Computed values

According to r2SCAN+rVV10, Hf12NiBe11HgCs2Te12 (space group P1, #1) has a Wulff-averaged surface energy of 0.50 J/m², a Wulff area ratio A_{hkl}/A_total for the dominant form of 66 %, a flatness of the Wulff construction of 4.35, an equilibrium crystal shape (ECS) elongation of 1.03, a sphericity of the equilibrium crystal shape of 0.65 and a formation energy of a 5-nanometer particle of -0.542 eV/atom. At the r2SCAN meta-GGA level, cubic K2SiF6 (space group Fm-3m) shows a Wulff-averaged surface energy of 0.15 J/m², a flatness of the Wulff construction of 1, an equilibrium crystal shape (ECS) elongation of 1, a sphericity of the equilibrium crystal shape of 0.85 and a formation energy of a 5-nanometer particle of -3.398 eV/atom. At the r2SCAN+rVV10 level, SnCu2Cs2Se2S2 (space group C2/c, #15) shows a Wulff-averaged surface energy of 0.28 J/m², a Wulff area ratio A_{hkl}/A_total for the dominant form of 43 %, a flatness of the Wulff construction of 1.04, an equilibrium crystal shape (ECS) elongation of 2.39, a sphericity of the equilibrium crystal shape of 0.84 and a formation energy of a 5-nanometer particle of -0.736 eV/atom. At the r2SCAN meta-GGA level, Ga2GeO5 (space group Pnnm) shows a Wulff-averaged surface energy of 0.77 J/m², a Wulff area ratio A_{hkl}/A_total for the dominant form of 68 %, a flatness of the Wulff construction of 1.14, an equilibrium crystal shape (ECS) elongation of 1.52, a sphericity of the equilibrium crystal shape of 0.83 and a formation energy of a 5-nanometer particle of -1.888 eV/atom. At the r2SCAN meta-GGA level, Sc24Mg8B32F3 (space group P3m1) shows a Wulff-averaged surface energy of 0.67 J/m², a Wulff area ratio A_{hkl}/A_total for the dominant form of 74 %, a flatness of the Wulff construction of 6.78, an equilibrium crystal shape (ECS) elongation of 1, a sphericity of the equilibrium crystal shape of 0.55 and a formation energy of a 5-nanometer particle of -0.751 eV/atom. At the r2SCAN+rVV10 level, Mo20CsSb8P16 (space group P-6m2, #187) shows a Wulff-averaged surface energy of 0.59 J/m², a Wulff area ratio A_{hkl}/A_total for the dominant form of 76 %, a flatness of the Wulff construction of 6.05, an equilibrium crystal shape (ECS) elongation of 1, a sphericity of the equilibrium crystal shape of 0.56 and a formation energy of a 5-nanometer particle of -0.362 eV/atom. At the r2SCAN meta-GGA level, BaRb3IO6 (space group R-3c, #167) shows a Wulff-averaged surface energy of 0.39 J/m², a Wulff area ratio A_{hkl}/A_total for the dominant form of 78 %, a flatness of the Wulff construction of 1, an equilibrium crystal shape (ECS) elongation of 2.78, a sphericity of the equilibrium crystal shape of 0.81 and a formation energy of a 5-nanometer particle of -1.472 eV/atom. According to r2SCAN meta-GGA, Cr3TeSe3 (space group P63/m, #176) has a Wulff-averaged surface energy of 0.34 J/m², a Wulff area ratio A_{hkl}/A_total for the dominant form of 53 %, a flatness of the Wulff construction of 1, an equilibrium crystal shape (ECS) elongation of 1.9, a sphericity of the equilibrium crystal shape of 0.89 and a formation energy of a 5-nanometer particle of -0.564 eV/atom. According to r2SCAN+rVV10, GaCsSe2-mC64 has a Wulff-averaged surface energy of 0.37 J/m², a Wulff area ratio A_{hkl}/A_total for the dominant form of 31 %, a flatness of the Wulff construction of 1.41, an equilibrium crystal shape (ECS) elongation of 1.02, a sphericity of the equilibrium crystal shape of 0.90 and a formation energy of a 5-nanometer particle of -1.086 eV/atom. According to r2SCAN+U, BaCu2O4 (space group Imma) has a Wulff-averaged surface energy of 0.59 J/m², a Wulff area ratio A_{hkl}/A_total for the dominant form of 81 %, a flatness of the Wulff construction of 1.01, a sphericity of the equilibrium crystal shape of 0.75 and a formation energy of a 5-nanometer particle of -1.289 eV/atom. According to r2SCAN meta-GGA, Rb2Sr2GeNb2O10 (space group Ccce) has a Wulff-averaged surface energy of 0.33 J/m², a Wulff area ratio A_{hkl}/A_total for the dominant form of 74 %, a flatness of the Wulff construction of 5.11 and a formation energy of a 5-nanometer particle of -2.681 eV/atom. According to r2SCAN+rVV10, Zn3Hg (space group P63/mmc, #194) (face: (0 0 1)) (remark: with most of the surface rearranged) has a Wulff-averaged surface energy of 0.63 J/m², a flatness of the Wulff construction of 1.6, an equilibrium crystal shape (ECS) elongation of 1, a formation energy of a 5-nanometer particle of 0.172 eV/atom and an area fraction of {0001} facets in the Wulff shape of 31 %. According to r2SCAN meta-GGA, Sn2Zn2Ir12Sc4Cs (space group I4/mmm, #139) has a Wulff-averaged surface energy of 0.65 J/m², a Wulff area ratio A_{hkl}/A_total for the dominant form of 73 %, a flatness of the Wulff construction of 5.5, an equilibrium crystal shape (ECS) elongation of 1, a sphericity of the equilibrium crystal shape of 0.59 and a formation energy of a 5-nanometer particle of -0.370 eV/atom. At the r2SCAN+rVV10 level, SnCs2S3 (space group C2/m, #12) shows a Wulff-averaged surface energy of 0.23 J/m², a Wulff area ratio A_{hkl}/A_total for the dominant form of 33 %, a flatness of the Wulff construction of 1.2, an equilibrium crystal shape (ECS) elongation of 1.24, a sphericity of the equilibrium crystal shape of 0.89 and a formation energy of a 5-nanometer particle of -1.091 eV/atom. At the r2SCAN+U level, Fe2O3 (space group C2/m, #12) shows a Wulff-averaged surface energy of 1.16 J/m², a Wulff area ratio A_{hkl}/A_total for the dominant form of 36 %, a flatness of the Wulff construction of 1.18, an equilibrium crystal shape (ECS) elongation of 1.12 and a formation energy of a 5-nanometer particle of -1.548 eV/atom. In experiments on Fe2O3 (R-3c), the mean surface energy is 1.357 J/m². At the r2SCAN+rVV10 level, WNiTe4 (space group P21/m, #11) shows a Wulff-averaged surface energy of 0.35 J/m², a Wulff area ratio A_{hkl}/A_total for the dominant form of 58 %, a flatness of the Wulff construction of 3.21, an equilibrium crystal shape (ECS) elongation of 1, a sphericity of the equilibrium crystal shape of 0.74 and a formation energy of a 5-nanometer particle of -0.033 eV/atom. At the r2SCAN meta-GGA level, ScV2O4 (space group P3121) shows a Wulff-averaged surface energy of 1.22 J/m², a flatness of the Wulff construction of 1, an equilibrium crystal shape (ECS) elongation of 1.01 and a formation energy of a 5-nanometer particle of -2.809 eV/atom. At the r2SCAN meta-GGA level, orthorhombic AlAgO2 shows a Wulff-averaged surface energy of 1.25 J/m². According to r2SCAN+rVV10, Sc4Se3S3 (space group P21/m, #11) has a Wulff-averaged surface energy of 0.53 J/m², a Wulff area ratio A_{hkl}/A_total for the dominant form of 43 %, a flatness of the Wulff construction of 1.96, an equilibrium crystal shape (ECS) elongation of 1.15, a sphericity of the equilibrium crystal shape of 0.83 and a formation energy of a 5-nanometer particle of -1.914 eV/atom. According to r2SCAN+rVV10, AgLa4Te12 (space group Cm, #8) (remark: with most of the surface rearranged) has a Wulff-averaged surface energy of 0.45 J/m², a Wulff area ratio A_{hkl}/A_total for the dominant form of 35 %, a flatness of the Wulff construction of 1.71, an equilibrium crystal shape (ECS) elongation of 1.02, a sphericity of the equilibrium crystal shape of 0.88 and a formation energy of a 5-nanometer particle of -1.035 eV/atom. According to r2SCAN+U+rVV10, Cu2Si2O5 (space group P21/c, #14) has a Wulff-averaged surface energy of 0.55 J/m², a Wulff area ratio A_{hkl}/A_total for the dominant form of 70 %, a flatness of the Wulff construction of 4.64, an equilibrium crystal shape (ECS) elongation of 1.16, a sphericity of the equilibrium crystal shape of 0.61 and a formation energy of a 5-nanometer particle of -2.067 eV/atom. At the rev-vdW-DF2 level, AgTe (space group Pmmn, #59) shows a Wulff-averaged surface energy of 0.33 J/m², a Wulff area ratio A_{hkl}/A_total for the dominant form of 41 %, a flatness of the Wulff construction of 1.57, an equilibrium crystal shape (ECS) elongation of 1.56, a sphericity of the equilibrium crystal shape of 0.84 and a formation energy of a 5-nanometer particle of 0.070 eV/atom. According to DFT (PBEsol), NbZr2N3 (space group P-3m1, #164) has a Wulff-averaged surface energy of 1.50 J/m², a Wulff area ratio A_{hkl}/A_total for the dominant form of 100 %, a flatness of the Wulff construction of 1, an equilibrium crystal shape (ECS) elongation of 1, a sphericity of the equilibrium crystal shape of 0.81 and a formation energy of a 5-nanometer particle of -1.523 eV/atom. At the r2SCAN meta-GGA level, ZnAs2O4 (space group P42/mbc, #135) shows a Wulff-averaged surface energy of 0.32 J/m², a Wulff area ratio A_{hkl}/A_total for the dominant form of 48 %, a flatness of the Wulff construction of 1, an equilibrium crystal shape (ECS) elongation of 1.7, a sphericity of the equilibrium crystal shape of 0.87 and a formation energy of a 5-nanometer particle of -1.344 eV/atom. According to r2SCAN meta-GGA, Sc2B3C (space group P6/mmm, #191) has a Wulff-averaged surface energy of 2.45 J/m², a flatness of the Wulff construction of 1, an equilibrium crystal shape (ECS) elongation of 1.05, a sphericity of the equilibrium crystal shape of 0.93 and a formation energy of a 5-nanometer particle of -0.639 eV/atom. At the r2SCAN meta-GGA level, Ga4Re24Ta (space group I-43m, #217) (face: (1 0 0)) shows a Wulff-averaged surface energy of 2.73 J/m², a Wulff area ratio A_{hkl}/A_total for the dominant form of 55 %, a flatness of the Wulff construction of 1, an equilibrium crystal shape (ECS) elongation of 1, a sphericity of the equilibrium crystal shape of 0.94 and a formation energy of a 5-nanometer particle of 0.311 eV/atom. At the r2SCAN meta-GGA level, Ta8SeS (space group P21/m, #11) shows a Wulff-averaged surface energy of 1.34 J/m², a Wulff area ratio A_{hkl}/A_total for the dominant form of 50 %, a flatness of the Wulff construction of 2.03, an equilibrium crystal shape (ECS) elongation of 1.22, a sphericity of the equilibrium crystal shape of 0.81 and a formation energy of a 5-nanometer particle of -0.064 eV/atom. According to r2SCAN meta-GGA, PbZrHf2B5 (space group P-6m2, #187) has a Wulff-averaged surface energy of 0.62 J/m², a Wulff area ratio A_{hkl}/A_total for the dominant form of 83 %, a flatness of the Wulff construction of 10.28 and an equilibrium crystal shape (ECS) elongation of 1. According to r2SCAN meta-GGA, SnTi2O6 (space group P321, #150) has a Wulff-averaged surface energy of 1.18 J/m², a Wulff area ratio A_{hkl}/A_total for the dominant form of 66 %, a flatness of the Wulff construction of 1.09, an equilibrium crystal shape (ECS) elongation of 1, a sphericity of the equilibrium crystal shape of 0.94 and a formation energy of a 5-nanometer particle of -2.710 eV/atom. According to r2SCAN meta-GGA, Ca4Re25 (space group I-43m) (face: (1 0 0)) has a Wulff-averaged surface energy of 2.43 J/m², a Wulff area ratio A_{hkl}/A_total for the dominant form of 37 %, a flatness of the Wulff construction of 1, an equilibrium crystal shape (ECS) elongation of 1, a sphericity of the equilibrium crystal shape of 0.96 and a formation energy of a 5-nanometer particle of 0.444 eV/atom. At the r2SCAN+U level, CuAl2O4H (space group R-3m) shows a Wulff-averaged surface energy of 0.90 J/m², a Wulff area ratio A_{hkl}/A_total for the dominant form of 41 %, a flatness of the Wulff construction of 1.58, an equilibrium crystal shape (ECS) elongation of 1, a sphericity of the equilibrium crystal shape of 0.83 and a formation energy of a 5-nanometer particle of -2.389 eV/atom. At the r2SCAN meta-GGA level, ZrUN2 (space group R-3m, #166) shows a Wulff-averaged surface energy of 1.63 J/m², a Wulff area ratio A_{hkl}/A_total for the dominant form of 90 %, a flatness of the Wulff construction of 1, an equilibrium crystal shape (ECS) elongation of 1.06 and a formation energy of a 5-nanometer particle of -1.590 eV/atom.